Computed values

Compound & Space group & Case & Functional & Remark & Result \\
\hline
O12 Y4 Zr3 & No. 1 & - & DFT (r2SCAN) & - & powder SHG coefficient 0.68 pm/V; max. d_SHG (all polarizations parallel) 1.15 pm/V; Miller coefficient 0.020 pm/V \\
O4 Ti1 W1 & No. 65 & - & r2SCAN+U and PBEsol+U & has imaginary modes & high-frequency dielectric constant ε_∞ 7.44; index of refraction 2.73; double refraction 0.331; reflectance R (hν < E_g) 0.215; optical polarizability 10.8 Å³ per formula unit; highest longitudinal-optic (LO) polar mode frequency 786 cm^-1 \\
Na1 O4 V2 & No. 59 & - & r2SCAN+U and HSE06 & has imaginary modes & high-frequency dielectric constant ε_∞ 4.85; index of refraction 2.20; double refraction 0.982; reflectance R (hν < E_g) 0.141; optical polarizability 11.2 Å³ per formula unit; highest longitudinal-optic (LO) polar mode frequency 745 cm^-1 \\
Ag1 Cl6 Ir1 & No. 5 & temperature: 300 K & r2SCAN+rVV10 & - & 50% quantile of the κ_L-weighted phonon frequency distribution for a 100 nm grain size 34 cm^-1; 90% quantile of the κ_L-weighted phonon frequency distribution for a 100 nm grain size 99 cm^-1 \\
As4 Ca1 Fe4 Rb1 & No. 123 & - & DFT (r2SCAN) & - & average volume per atom 20.6 Å3/atom \\
Ba7Ge(BO3)6 & R-3 & at 300 K & DFT (r2SCAN) & - & κ_ph 1.2 W/(m·K); k_L (no isotope scattering) 1.2 W/(m·K); lattice thermal conductivity including grain-boundary scattering (100 nm grains) 1.0 W/(m·K); lattice thermal diffusivity 0.61 mm²/s; isochoric heat capacity Cv 1.98 MJ/(m³ K); anharmonic phonon line width in % of frequency (heat-capacity-weighted average) 3.1 \\
In1 P1 S1 Se3 & No. 1 & temperature: 600 K & r2SCAN+rVV10 & - & κ_ph 1.1 W/(m·K); k_L (no isotope scattering) 1.1 W/(m·K); lattice thermal conductivity including grain-boundary scattering (100 nm grains) 0.84 W/(m·K); lattice thermal diffusivity 0.71 mm²/s; isochoric heat capacity Cv 1.50 MJ/(m³ K); anharmonic phonon line width in % of frequency (heat-capacity-weighted average) 3.6 \\
FeTh2S5 & C2/c & - & r2SCAN and HSE06 & - & ε_s 22.5 \\
F3 S1 Sr3 & No. 148 & temperature: 300 K & DFT (r2SCAN) & - & single-grain lattice thermal conductivity κ_l (a axis, 100 nm grain) 2.5 W/(m·K); intragranular κ_lat along the b axis (grain size 100 nm) 2.5 W/(m·K); grain-interior phonon thermal conductivity parallel to c at 100 nm grain size 2.6 W/(m·K) \\
Be1 S5 Zn4 & No. 119 & - & DFT (r2SCAN) & - & per-axis rms displacement of Zn atoms from equilibrium at 298 K 0.098 Å; per-axis rms displacement of Be atoms from equilibrium at 298 K 0.096 Å; per-axis rms displacement of S atoms from equilibrium at 298 K 0.085 Å \\
La1 O9 V3 & No. 11 & - & DFT (r2SCAN) & - & high-frequency dielectric constant ε_∞ 4.30; ionic contribution to the dielectric constant 9.65; index of refraction 2.07; double refraction 0.164; reflectance R (hν < E_g) 0.122; optical polarizability 21.6 Å³ per formula unit \\
SmAuSn & P63mc & holes & r2SCAN+SOC & The undoped crystal's own electrons and holes change the coefficient by 10 μV/K or more up to 10²⁰ per cm³ at 300 K, up to 10²⁰ at 600 K and up to 10²⁰ at 900 K, and the second set's often at heavier doping and lower temperature too. Those values, of which some even have their sign reversed, hang on the overlap, and on giving electrons and holes the same relaxation time. r2SCAN can close a real gap. In the DFT code and without spin-orbit coupling, HSE06 gives these bands no gap & maximum power factor per unit relaxation time (PF/τ) at 300 K 0.68 ×10¹⁰ W/(m K² s); maximum power factor per unit relaxation time (PF/τ) at 600 K 1.3 ×10¹⁰ W/(m K² s); maximum power factor per unit relaxation time (PF/τ) at 900 K 4.3 ×10¹⁰ W/(m K² s) \\